Computed values

According to HSE06 hybrid DFT, Zr2Fe2Al (Immm) (+3% uniaxial strain along [100], other dimensions held) has an electronic density of states near the Fermi level (within about 0.2 eV) of 0.450 states/eV per atom, an E(ε) − E(0) of 10.34 meV atom⁻¹ and an axial stress under uniaxial loading (tensile positive) of 6.846 GPa.

According to SCAN+rVV10, intermetallic TiNbAl (#194) has an electronic density of states near the Fermi level (within about 0.2 eV) of 0.426 states/eV per atom.

According to MS-PBEl, intermetallic TaRhCo (#194) has an electronic density of states near the Fermi level (within about 0.2 eV) of 0.926 states/eV per atom.

According to HSE06 hybrid DFT, the zinc indium oxide Zn3InO4 (#121) has an electronic density of states near the Fermi level (within about 0.2 eV) of 0.115 states/eV per atom.

At the HSE06 hybrid DFT level, Ti3Mo2 (R-3m) shows an electronic density of states near the Fermi level (within about 0.2 eV) of 0.680 states/eV per atom.

At the PBEsol+SOC level, intermetallic ScPt2Sn (#123) shows an electronic density of states near the Fermi level (within about 0.2 eV) of 0.513 states/eV per atom and a mean carrier speed at the Fermi energy of 5.103 10⁵ m/s.

According to DFT-LDA, the tungsten ruthenium nitride WRuN (#12) has an electronic density of states near the Fermi level (within about 0.2 eV) of 0.573 states/eV per atom.

At the r2SCAN meta-GGA level, intermetallic RuCuAl6 (#225) (remark: doubtful) shows an electronic density of states near the Fermi level (within about 0.2 eV) of 0.360 states/eV per atom.

According to DFT-LDA, Ca2Cu2AsSb (#187) (under biaxial strain of +2.4% in the (10-10) plane) has an electronic density of states near the Fermi level (within about 0.2 eV) of 0.182 states/eV per atom, an E(ε) − E(0) of 9.131 meV atom⁻¹ and an average in-plane stress (σ_xx + σ_yy)/2 (tensile > 0) of 2.797 GPa.

According to r2SCAN meta-GGA, NbV3CN3 (#156) (remark: doubtful: the average over energy may be far from the value at the Fermi level itself, and can even change the other way) has an electronic density of states near the Fermi level (within about 0.2 eV) of 0.416 states/eV per atom.

At the PBEsol+SOC level, intermetallic TaRu2Co (#123) shows an electronic density of states near the Fermi level (within about 0.2 eV) of 1.124 states/eV per atom.

According to HSE12+SOC, the barium lutetium copper germanide BaLuCu2Ge2 (#164) has an electronic density of states near the Fermi level (within about 0.2 eV) of 0.302 states/eV per atom.

According to DFT-LDA, WZrS2Se2 (#156) (under biaxial strain of +1.6% in the (0001) plane) has an electronic density of states near the Fermi level (within about 0.2 eV) of 0.317 states/eV per atom.

When unstrained CoFe (Pm-3m) is measured, the ordered moment is 2.8 μB (for Fe, ordered alloy, approximate, neutron diffraction and magnetization). According to LAK, B2 CoFe (Pm-3m) (-1% biaxial strain in the (111) plane) has an electronic density of states near the Fermi level (within about 0.2 eV) of 0.298 states/eV per atom, a mean carrier speed at the Fermi energy of 7.311 10⁵ m/s, a spin polarization around the Fermi energy of -16.13 % and a highest spin magnetic moment among all atomic sites of 3.081 μB.

According to DFT-LDA, BSb (R-3m) has an electronic density of states near the Fermi level (within about 0.2 eV) of 0.066 states/eV per atom.

At the PBEsol+SOC level, Y2CrN (R-3m) (+3% biaxial strain in the (0001) plane) shows an electronic density of states near the Fermi level (within about 0.2 eV) of 0.973 states/eV per atom, a highest spin magnetic moment among all atomic sites of 3.786 μB and a magnitude of the largest atomic orbital magnetic moment of 0.024 μB.